Simulation summary

When the (11-1) face of monoclinic Cu$_2$GaAlTe$_2$S$_2$ (C2) is calculated with r²SCAN, the surface energy γ is 0.3 J/m^2. We ran r²SCAN on the (100) face of monoclinic indium gallium aluminum oxide (InGa$_2$AlO$_6$) (C2/c) and found that its surface energy γ is 1.2 J/m^2. We ran r²SCAN on the (100) face of orthorhombic strontium magnesium silicide (SrMgSi) (Pnma) and found that its surface energy γ is 0.8 J/m^2. When the (11-1) face of monoclinic Cu$_2$Ga$_2$Te$_3$Se (C2) is calculated with r2SCAN+rVV10, the surface energy γ is 0.5 J/m^2. When the (120) surface of Na13Cd3 (Amm2) is calculated with r2SCAN+rVV10, the surface energy γ is 0.3 J/m^2. We ran r²SCAN on the (331) face of cubic Tl$_2$SeCl$_6$ (Fm-3m) and found that its surface energy γ is 0.1 J/m^2. We ran r²SCAN on the (0001) surface of KZn2(BO3)F2 (R32) and found that its surface energy γ is 0.2 J/m^2. When the (110) face of cubic intermetallic Ba$_2$AuBi (Fm-3m) is calculated with r2SCAN+rVV10, the surface energy γ is 0.6 J/m^2. We ran r2SCAN+rVV10 on the (100) face of monoclinic iron boride (Fe$_5$B$_2$) (C2/c) and found that its surface energy γ is 2.9 J/m^2. We ran r²SCAN on the (010) face of orthorhombic lutetium yttrium nitride (LuY$_3$N$_4$) (Cmmm) and found that its surface energy γ is 1.2 J/m^2. We ran r²SCAN on a (0001)-oriented surface of Cu3 Er1 S3 (No. 148) and found that its surface energy γ is 0.4 J/m^2. When the (411) face of tetragonal intermetallic PtAg$_8$ (I4/mmm) is calculated with r²SCAN, the surface energy γ is 1.1 J/m^2. When the (110) surface of Sc3Al5O12 (Ia-3d) is calculated with r²SCAN, the surface energy γ is 2.2 J/m^2. When the (102) surface of MgZn2BeO4 (I-42m) is calculated with r²SCAN, the surface energy γ is 1.3 J/m^2. When the (112) face of tetragonal lanthanum platinum germanide (LaPtGe) (I4$_1$md) is calculated with r²SCAN, the surface energy γ is 1.0 J/m^2. When the (10-10) surface of Sr3Ga3Ge2TaO14 (P321) is calculated with r²SCAN, the surface energy γ is 1.0 J/m^2.